| Compound | Symmetry | Case | Theory | Remark | Result |
|---|---|---|---|---|---|
| rhombohedral Zr₂CN | #166 | - | PBE | - | mean density of states in a window of roughly ±0.2 eV centred on E_F 0.249 states/eV per atom; mean magnitude of the group velocity on the Fermi surface 8.271 10⁵ m/s |
| monoclinic Cs₂LiSbIBr₅ | #8 | - | PBE | - | average Br nearest-neighbor distance 2.669 Å; average I nearest-neighbor distance 2.951 Å |
| trigonal Ga₃AlN₃As | #156 | O substitutional on N (site 3 of 3), 1/12 substitution | LDA | doubtful: it includes the strain energy of another functional's geometry | substitution energy E_sub -0.83 eV |
| Pt2GeSi | Pmn21 | - | PBEsol | - | mean density of states in a window of roughly ±0.4 eV centred on E_F 0.253 states/eV per atom |